C atoms adsorbed on the η2-phase CuAl (001) surface, Al/Cu-terminated, in the b < c < a cell setting, slab area 1.23 × 10⁻¹⁴ cm² per cell by r2SCAN+rVV10//rev-vdW-DF2 (remark: not checked against measurements; the surface itself rearranges) => mean formation energy per adsorbate at 8.1 per nm², against CH4(g) and H2(g) 2.45 eV, mean formation energy per adsorbate at 10.6 per nm², against CH4(g) and H2(g) 2.81 eV